Task: estimate the PBEsol ΔSCF on r²SCAN+rVV10 geometries result for a Hf atom (in C12H15HfO; bonded to O and 10 C, and to O of the surface) of the adsorbed product of the step O-Hf(MeCp)2(OMe)* + H2O → O-Hf(MeCp)2(OH)* + MeOH (earlier: Hf(MeCp)2Me(OMe) binds at O-H and loses Me as CH4) on hydroxylated monoclinic HfO2(-111), with 2.3 terminal OH and 2.3 bridging OH per nm² (coverage 0.76 per nm²) (remark: its lab check passed, but had no case like this; its calibration, in a metal, may not carry over; the product may have lower forms; less sure for a transition metal in a compound).
Answer: Hf 4f7/2 binding energy (referenced to the vacuum level of the adsorbate-free surface, calibrated to one measured line) 21.00 eV